compound & symmetry & method & volume [Å³ per atom] \\
\hline
monoclinic Na3AlBr6 & No. 5 & r2SCAN+rVV10 & 27.4 \\
rhombohedral ScNbN2 & No. 166 & DFT-PBE & 11.0 \\